According to DFT-HSE06, a fluorine–indium defect pair (F_N–In_Ga) in wurtzite GaN [#186] (charge +1, spin 1/2, about Cs symmetry, nucleus: Ga with 4 N at 1.93 to 1.97 Å, 5.52 Å from the atom with the most spin, mean of 2 alike) (remark: this charge is never the stable one) has a quadrupole coupling eQVzz/h of ⁶⁹Ga of 8.59 MHz, a field-gradient asymmetry η of 0.79, a net spin on the atom (in its Voronoi cell) of 0.003 electrons, a net s spin on the atom (in its PAW sphere) of 0.001 electrons and a net p spin on the atom (in its PAW sphere) of 0.001 electrons.